Computed values

amorphous SiO2 with 4.1 OH/nm², reaction O-H* + O-Cu(acac)* → (O)2Cu* + Hacac (later ligand exchange; following O-H* + Cu(acac)2 → O-Cu(acac)* + Hacac; the grafted Cu is bonded to one O and one OH of the surface), 1.45 nm² cell | r2SCAN+rVV10 (remark: may be largely strain; one patch of a glass that a learned potential made) | bond distance of the new Cu-O bond in the product state: 1.82 Å